{"compound": "MgAl", "space_group": "P4/mmm", "method": "r²SCAN", "intrinsic London penetration depth from r²SCAN, with any correction for spin-orbit coupling [nm]": 25, "ξ0 (clean limit, r2SCAN + any SOC correction) [nm]": 2316, "λ × mean-squared phonon energy from r2SCAN (SOC correction included, if any) [meV²]": 257, "α²F-weighted log-average phonon energy from r2SCAN, including any correction for SOC [meV]": 22.0}
{"compound": "schafarzikite-type NiSb₂O₄", "method": "Boltzmann equation in r²SCAN+U+rVV10", "κC/(κP + κC) at T = 300 K (r2SCAN+U phonon BTE) [%]": 13.00, "r2SCAN+U BTE mode-averaged phonon linewidth normalized by frequency at 300 K [%]": 2.30}
{"compound": "magnesium gallium sulfide (MgGa₂S₄)", "space_group": "#166", "method": "r²SCAN+rVV10", "E_form [eV per atom]": -1.08}
{"compound": "Cu2ZnSiSe2S2", "space_group": "C2", "system": "(100) surface", "method": "r²SCAN+rVV10", "E_surf [J/m2]": 0.59}
{"compound": "gasparite-(La) (LaAsO₄)", "method": "HSE06", "E_form [eV per atom]": -2.49, "observed": "formation enthalpy = -1556.9 kJ/mol (298 K)"}
{"compound": "scandium indium nitride (Sc₂In₂N)", "space_group": "#166", "method": "r²SCAN", "K0 [GPa]": 91}
{"compound": "magnesium indium aluminum sulfide (MgInAlS₄)", "space_group": "#91", "method": "r²SCAN+rVV10", "atomic volume [Å3/atom]": 20.2}
{"compound": "α-ThSi2-type SrSi₂", "method": "r²SCAN", "magnetization M [Bohr magnetons per atom]": 0.00}